Calculated properties

NbZr2TiN4 (Pmm2)
functional: DFT-PBEsol
formation energy from the elements: -1.69 eV per atom

WMoRh2 (I4/mmm)
functional: DFT (LDA)
formation energy from the elements: -0.21 eV per atom

W2Re (Cmmm)
functional: MACE-MPA-0 (machine-learned potential)
formation energy from the elements: 0.05 eV per atom

CsRbTl2Hg2S4 (P2)
functional: DFT-r2SCAN
formation energy from the elements: -0.68 eV per atom

MoAlOCl4 (C2/m)
functional: rVV10
remark: doubtful
formation energy from the elements: -1.35 eV per atom

KTaN2 (I-42d)
functional: DFT-PBEsol
formation energy from the elements: -1.02 eV per atom

In2AlPAs2 (P3m1)
functional: mBEEF
remark: doubtful: it includes the strain energy of another functional's geometry
formation energy from the elements: -0.42 eV per atom

Ba2OPo (P4/nmm)
functional: DFT (LDA)
formation energy from the elements: -2.41 eV per atom

Mg2Ir2Al (Immm)
functional: DFT-PBEsol
formation energy from the elements: -0.45 eV per atom

Mg6InSn (P4/mmm)
functional: DFT-r2SCAN
formation energy from the elements: -0.12 eV per atom

NbPtGa (F-43m)
functional: DFT-r2SCAN
formation energy from the elements: -0.73 eV per atom

LaRhSi (P4/nmm)
functional: DFT-r2SCAN
formation energy from the elements: -1.01 eV per atom

Sc3Rh3Ge2Si (P-62m)
functional: DFT-r2SCAN
formation energy from the elements: -1.14 eV per atom

SrCdOSe (P63mc)
functional: DFT-r2SCAN
formation energy from the elements: -1.87 eV per atom

Mg3Cd3Se5Te (P3m1)
functional: DFT-PBEsol
formation energy from the elements: -0.85 eV per atom

PtAg5 (P-6m2)
functional: PET-MAD-S 1.6 (machine-learned potential)
formation energy from the elements: -0.01 eV per atom

AgInGa4TeS3Se4 (Cm)
functional: SevenNet-0 (machine-learned potential)
formation energy from the elements: -0.54 eV per atom

BeHg2STe2 (P3m1)
functional: DFT-r2SCAN
formation energy from the elements: -0.15 eV per atom

Co3NiGeSi3 (R3)
functional: DFT-r2SCAN
formation energy from the elements: -0.35 eV per atom

GaVO4 (gallium vanadate) (I41/a)
functional: DFT-r2SCAN
formation energy from the elements: -2.20 eV per atom

chalcopyrite-type BeSiP2
functional: DFT-PBEsol
formation energy from the elements: -0.38 eV per atom

scheelite-type SrZnF4
functional: vdW-DF2
formation energy from the elements: -3.43 eV per atom

Hf3NbCN3 (Pm-3m)
functional: PET-OMAD-S (machine-learned potential)
formation energy from the elements: -1.55 eV per atom

HfTiNi2W2 (Imm2)
functional: vdW-DF2
remark: doubtful: it includes the strain energy of another functional's geometry
formation energy from the elements: -0.04 eV per atom